| Formula | Method | Remark | Result |
|---|---|---|---|
| Fm-3m Au(111) on P2/c YTaO4(010) | r2SCAN+rVV10 | this method failed a lab check: work of separation | interface separation energy 0.516 J/m² |
| SrMg2Bi2(0001) with a SrCl2(111) overlayer | r2SCAN+rVV10 | - | interface separation energy 0.591 J/m²; minimum distance across the interface d_min 2.48 angstrom; interface dipole potential step ΔV -0.249 eV |
| I-43m Li3NbO4(110) on Cmc21 BaZnF4(010) | r2SCAN+rVV10 | - | interface separation energy 0.806 J/m²; minimum distance across the interface d_min 1.83 angstrom; interface dipole potential step ΔV 0.352 eV |
| In2S3(001) with a BiOBr(001) overlayer | r2SCAN+rVV10 | - | interface separation energy 0.358 J/m²; minimum distance across the interface d_min 3.06 angstrom; interface dipole potential step ΔV -0.521 eV |
| SnSe(100) [Pnma] with a Ti5Al2C3(0001) overlayer | r2SCAN+rVV10 | this method failed a lab check: work of separation | interface separation energy 3.10 J/m² |
| InAs(100) with a SrS(100) overlayer | r2SCAN+rVV10 | - | interface separation energy 0.712 J/m²; minimum distance across the interface d_min 2.70 angstrom; interface dipole potential step ΔV -1.43 eV |
| FeSi(110) with an AgGaTe2(110) overlayer | r2SCAN+rVV10 | - | interface separation energy 1.76 J/m²; minimum distance across the interface d_min 2.38 angstrom; interface dipole potential step ΔV -0.820 eV |
| Fm-3m Pt(100) on Pm-3m VTc(100), fit 3 | r2SCAN+rVV10 | - | interface separation energy 5.95 J/m²; minimum distance across the interface d_min 2.38 angstrom; contact potential difference Φ(Pt) − Φ(VTc) 1.93 eV |
| Au(111) on WC-ended W2C(110) (ζ-Fe2N structure) | r2SCAN+rVV10 | - | work of interfacial separation per unit area 2.77 J/m²; work of adhesion (limited to the metal's work of cohesion) 2.45 J/m²; contact angle 0 °; interfacial distance 1.73 angstrom |
| HfGeO4(001) with a Ge4As2Te7(0001) overlayer | r2SCAN+rVV10 | - | interface separation energy 0.336 J/m²; minimum distance across the interface d_min 3.28 angstrom; interface dipole potential step ΔV -0.250 eV |
| tetragonal ZrO2(100) with a MoO3(100) overlayer | r2SCAN+rVV10 | - | interface separation energy 0.584 J/m²; minimum distance across the interface d_min 2.28 angstrom; interface dipole potential step ΔV 0.576 eV |
| P63/mmc V2GaC(0001) on P63/mmc V2AlC(0001), fit 2 | r2SCAN+rVV10 | - | interface separation energy 5.55 J/m²; minimum distance across the interface d_min 2.41 angstrom; contact potential difference Φ(V2GaC) − Φ(V2AlC) -0.00255 eV |
| F-43m BeS(110) on Pnma Ca3AsN(100) | r2SCAN+rVV10 | - | interface separation energy 0.406 J/m²; minimum distance across the interface d_min 3.02 angstrom; interface dipole potential step ΔV 1.20 eV |
| I-42d ZnSnAs2(110) on P63/mmc MoS2(0001) | r2SCAN+rVV10 | - | interface separation energy 0.258 J/m²; minimum distance across the interface d_min 3.21 angstrom; interface dipole potential step ΔV -0.121 eV |
| F-43m BP(110) on F-43m ZnSe(110) | r2SCAN+rVV10 | - | interface separation energy 0.921 J/m²; minimum distance across the interface d_min 2.09 angstrom; interface dipole potential step ΔV 0.761 eV |
| hexagonal CdS(10-10) with a NaI(110) overlayer | r2SCAN+rVV10 | - | interface separation energy 0.318 J/m²; minimum distance across the interface d_min 2.77 angstrom; interface dipole potential step ΔV -0.674 eV |